Zn4Se3Te (space group No. 121)
functional: DFT (PBEsol)
ΔHf: -0.59 eV/atom

YFe2SiP (space group I4mm)
functional: RPA@r²SCAN
ΔHf: -0.82 eV/atom

Al2BP3 (space group No. 44)
functional: MACE-MPA-0+D3(BJ) (machine-learned potential)
ΔHf: -0.35 eV/atom

Cu5InAl4 (space group P4/mmm)
functional: DFT (PBEsol)
ΔHf: -0.10 eV/atom

Nb3Zr3SiAs2 (space group No. 189)
functional: AM05
remark: doubtful: it includes the strain energy of another functional's geometry
ΔHf: -0.83 eV/atom

MgSrBaP2 (space group No. 8)
functional: DFT (PBEsol)
ΔHf: -1.04 eV/atom

Sc2PdAg (space group Fm-3m)
functional: r2SCAN meta-GGA
ΔHf: -0.60 eV/atom

Ag2RhBa (space group No. 160)
functional: SOGGA11
ΔHf: -0.11 eV/atom

ScCu2Al3 (space group P6/mmm)
functional: RPA@r²SCAN
ΔHf: -0.32 eV/atom

RhPt4Au4 (space group I4/mmm)
functional: PET-OMat-S (machine-learned potential)
ΔHf: 0.06 eV/atom

In2AuPd (space group No. 123)
functional: DFT-LDA
ΔHf: -0.32 eV/atom

RhPd2Ni3Ca6 (space group No. 71)
functional: BLYP
remark: doubtful: it includes the strain energy of another functional's geometry
ΔHf: -0.45 eV/atom

SnTi3C (space group No. 221)
functional: HSE06 hybrid DFT
ΔHf: -0.65 eV/atom

MgNbCuNi (space group F-43m)
functional: LAK
ΔHf: -0.02 eV/atom

Pd2Rb3KO4 (space group No. 8)
functional: r²SCAN+D3(BJ)
remark: doubtful: it includes the strain energy of another functional's geometry
ΔHf: -1.18 eV/atom

Mo5ZrC6 (space group No. 123)
functional: PET-MAD-S 1.6 (machine-learned potential)
ΔHf: -0.06 eV/atom